Computed values

compound; symmetry; system; theory; remark; result
cubic indium monoantimonide; F-43m, cubic; γ-line for a rigid shift of 1/2[1-10] on the (111) plane, shuffle set, normal strain of −3% (negative = compressive), energies as enthalpies at that constant normal stress; PBEsol on r²SCAN geometries; not checked against measurements; γ_usf, relaxed parallel as well as perpendicular to the slip plane 489 mJ/m²
(0001) surface of β-Si3N4 covered by 6.0 NH2 and 6.0 NH per nm²; -; "reaction Hf-N-H* + TaCl5 → Hf-N-TaCl4* + HCl (next cycle's ligand exchange; following N-H* + HfCl4 → N-HfCl3* + HCl and then N-HfCl3* + NH3 → N-HfCl2(NH2)* + HCl and then N-HfCl2(NH2)* + NH3 → N-HfCl(NH2)2* + HCl and then N-HfCl(NH2)2* + NH3 → N-Hf(NH2)3* + HCl; the grafted Hf is bonded to one N and two NH2 of the surface), lateral cell area of 1.50 nm²"; r²SCAN+rVV10; "not checked against measurements; other bonds change too"; ΔE_ads before reaction (negative if bound) -2.68 eV
clean (110) facet of Mo; -; "reaction Mo(C6H6)2 → C12H11Mo* + H* (by C-H scission) at a full inhibitor layer of bis(dimethylamino)dimethylsilane (bound by SiMe2(NMe2)2 → SiC6H17N2* + ½ H2; 2.0 per nm²), less one molecule per cell,, slab cell with a surface area of 1.54 nm²"; r²SCAN+rVV10; "an unconfirmed saddle; its electronic state is in doubt; the inhibitors move aside, over an unknown barrier"; "transition-state Bader charge of the reacting Mo atom 0.29 e; transition-state Bader charge of the reacting C atom -0.39 e; transition-state Bader charge of the reacting H atom -0.17 e"
wurtzite gallium mononitride; P6_3mc, hexagonal; S interstitial defect, at the global minimum of its migration energy profile; PBEsol; "a rival form or path lies close; not checked against measurements"; V_rel (q = 0) 20.1 Å^3
gaseous AsEt3; -; name: triethylarsine; ωB97X-D3(BJ); -; "arsenic–carbon distance (centre to ligand) 1.964 Å; C–As–C valence angle 97 deg"
rhombohedral ordered PbZr0.5Ti0.5O3; R3m, rhombohedral; Zr-site Na; r2SCAN; this charge state isn't settled; "distance between Na and its nearest neighbor O in the -1 charge state 2.14 Å; Na off-site displacement, q = -1 0.15 Å; distance between Na and its nearest neighbor O in the -2 charge state 2.17 Å; Na off-site displacement, q = -2 0.10 Å; distance between Na and its nearest neighbor O in the -3 charge state 2.16 Å; Na off-site displacement, q = -3 0.13 Å"
Si at the Σ5 symmetric tilt grain boundary on the (210) plane with [001] tilt axis in fcc Cu; -; lowest-energy interstitial site, one solute atom per 0.86 nm²; r2SCAN; this method missed its lab check; solute segregation energy, referenced to a substitutional site in bulk Cu (negative values favour segregation) -0.17 eV
the aqueous equilibrium C6H11N3O2²⁺ ⇌ C6H10N3O2⁺ + H⁺; -; ligand, in any protonation state: L-histidinate; ωB97M-V/SMD//B3LYP-D4 with 12 explicit outer waters plus a DLPNO-CCSD(T) correction found without them; the method's mean absolute error on like measurements is 1.0 log units; acid dissociation exponent at 25 °C 1.6
gaseous CuCp(C2Me2); -; name: (2-butyne)(cyclopentadienyl)copper; ωB97M-V//ωB97X-D3(BJ); "not checked against measurements; the ion is at best metastable"; VDE of the anion 2.10 eV
clean (0001) facet of Ru; -; "NH3 adsorbed on a full inhibitor layer of butanethiol (bound by BuSH → C4H9S* + ½ H2; 5.7 per nm²), slab cell with a surface area of 1.57 nm²"; r²SCAN+rVV10; includes a rearrangement of the surface; "shortest adsorbate–surface N–Ru distance (N of the adsorbate, Ru of the surface) 2.17 Å; shortest adsorbate–surface H–S distance (H of the adsorbate, S of the surface) 2.70 Å; Q_Bader(adsorbate) 0.11 e"
monoclinic hafnium(IV) oxide; -; O-site F, defect charge 0, S = 1/2, O position (3 × Hf, d_avg = 2.08 Å), ~C1 point symmetry; DD-PBE0 on HSE06 geometries; -; "total spin population on the F atoms 0.01 electrons; total spin population on the Hf atoms 0.64 electrons; total spin population on the O atoms 0.35 electrons"
a-InGaZnO4 (cooling rate 3 K/ps); -; O atom (bonded to 2 In and 1 Zn at 1.89 to 2.06 Å) (the higher in coupling of 2 such), quenched structure 3, no defects; LAK on r²SCAN geometries; "such values missed their lab check; a learned potential made the glass"; ¹⁷O quadrupole coupling constant (C_Q) 5.20 MHz
dipolar dissociation (DD) channel e⁻ + YO(OH) → O⁻ + [Y(OH)]⁺ + e⁻ (gas phase); -; -; r²SCAN-D4//ωB97X-D3(BJ); not checked against measurements; thermodynamic energy threshold E_thr at 0 K 10.95 eV
two-atom system of uncharged He and Cr in free space; -; lowest-energy electronic solution found, vs. two non-interacting atoms; scalar-relativistic PBE0; not checked against measurements; "interatomic potential at 0.05 Å 9666.3 eV; interatomic potential at 0.07 Å 6129.4 eV; interatomic potential at 0.1 Å 3634.1 eV; interatomic potential at 0.125 Å 2567.2 eV; interatomic potential at 0.15 Å 1909.2 eV; interatomic potential at 0.2 Å 1154.5 eV"
Mg and Si co-doped wurtzite AlN (8.33% and 8.33% of cation sites, respectively); -; zero pressure, single Al40Mg4Si4N48 SQS realization, uniform (no nucleation or domain walls) switching through the layered hexagonal structure; r²SCAN+rVV10; "this method missed its lab check; real films switch at far lower fields"; "intrinsic switching field from the maximum slope of the energy path, forward 31.3 MV/cm; intrinsic E_c from the steepest slope of the path (backward) 31.4 MV/cm"
rock salt GaN with Zn on 16.7% of the cation sites and Si on 16.7% of the cation sites; -; stress-free, one quasi-random Ga32Zn8Si8N48 cell; r²SCAN+rVV10; -; "Bader charge of Ga (average) 1.75 e; Bader charge of Si (average) 3.11 e; Bader charge of Zn (average) 1.22 e; Bader charge of N (average) -1.89 e"
NH3 overlayer on the Si-terminated (011) face of PtSi (b < a < c axis setting); -; lateral cell area: 1.58 nm²; r²SCAN+rVV10//rev-vdW-DF2; not checked against measurements; "average E_ads at 0.6 adsorbates/nm², negative for exothermic adsorption -1.42 eV; average E_ads at 2.5 adsorbates/nm², negative for exothermic adsorption -1.21 eV; average E_ads at 3.8 adsorbates/nm², negative for exothermic adsorption -0.94 eV; average E_ads at 5.1 adsorbates/nm², negative for exothermic adsorption -0.75 eV"
AlH(CH3)2 + SiH4 → Al(SiH3)(CH3)2 + H2 (silylation, gas phase); -; -; transition-state theory with Eckart tunneling on ωB97M-V//ωB97X-D3(BJ); not checked against measurements; "log10 P_rxn (per collision, T = 100 °C, high-pressure limit) -19.1; log10 P_rxn (per collision, T = 200 °C, high-pressure limit) -15.9; log10 P_rxn (per collision, T = 300 °C, high-pressure limit) -13.8; log10 P_rxn (per collision, T = 400 °C, high-pressure limit) -12.3"
one Cr atom on free-standing pristine monolayer 1H-WS2; -; at the transition state for passing through; r²SCAN+rVV10; -; "absolute out-of-plane displacement from the sheet mid-plane 0.61 Å; Bader charge of Cr 0.84 e; Hirshfeld magnetic moment of Cr 0.36 μ_B; total spin moment M_tot 0 μ_B; minimum Cr–S separation 2.18 Å; minimum Cr–W separation 2.20 Å"
reactant complex of the gas-phase insertion Al(CH3CH(CH3)O)(CH3)2 + SiCl2 → Al(CH3CH(CH3)O)(SiCl2CH3)(CH3); -; 2S+1 = 1; PBE0-D3(BJ)//ωB97X-D3(BJ); not checked against measurements; H_rel (298 K, separated reactants as zero) -73.9 kJ mol⁻¹
La_i in a-SiOCN:H (11% H); -; charge state +1, averaged over cells; HSE06 on r²SCAN geometries; "not checked against measurements; the glass is a bond-switching model; a lower path may be missing"; migration energy barrier to a distance of 10 Å, referenced to the lowest site 3.91 eV
bare NiSi(010), in the setting Pnma, whose b is the shortest axis; -; "surface Si atom (bonded to 4 Ni and Si, and to Si of the adsorbate; 0.2 Å above the adsorbate-free surface's top heavy atom; one of 2 alike) beside reacted SiF2 (split into FSi (on Ni and Si) and F (on Si)), coverage 0.89 per nm²"; RPBE ΔSCF on r²SCAN+rVV10 geometries; "its lab check passed, but had no case like this; the thin slab distorts; the surface is metastable, as it has a lower form; other products may be lower"; "silicon 2p3/2 electron binding energy below the Fermi level after calibration against a single experimental peak 99.06 eV; Si 2p3/2 CLS relative to the substrate component -0.61 eV"
amorphous Al2O3 surface with an OH density of 7.2 nm⁻²; -; PCl3 adsorbed, slab cell with a surface area of 1.11 nm²; r²SCAN+rVV10; "not checked against measurements; includes a surface proton's move; one patch of a glass that a learned potential made; the slab has a lower form"; energy change on adsorption of the intact molecule (negative if bound) -0.79 eV
amorphous InGaZnO_x (In/Ga/Zn molar ratio 1/1/2); -; "O atom (bonded to 2 In and 2 Zn; 3.91 Å from the defect) at interstitial H (charge +1; as a hydroxyl; nearest metals Zn at 2.2 Å, Zn at 2.4 Å, Zn at 2.5 Å, Ga at 2.5 Å and In at 2.7 Å)"; r2SCAN; "not checked against measurements; a learned potential made the glass; without the cell's charged background, about 0.2 eV higher per unit of positive charge; with the core hole its sign may differ"; "initial-state O 1s core-level shift (CLS) from the mean O binding energy in the defect-free film 0.48 eV; O 1s binding energy shift in the initial-state approximation, relative to the same atom without the defect 0.80 eV"